First-principles data

When In2Ga5N7 (space group R3m) is calculated with MACE-MPA-0+D3(BJ) (machine-learned potential), the polycrystalline shear modulus in the Voigt-Reuss-Hill approximation is 70.85 GPa, the modulus of elasticity (Hill average) is 183.0 GPa, the C$_{11}$ is 274.8 GPa, the C$_{12}$ is 93.44 GPa, the C$_{13}$ is 66.62 GPa and the C$_{33}$ is 314.9 GPa.